Computed values

Compound & Space group & Method & Maximum local spin moment [Bohr magnetons] \\
\hline
V4TlMn3O12 & Im-3 & r2SCAN meta-GGA & 4.230 \\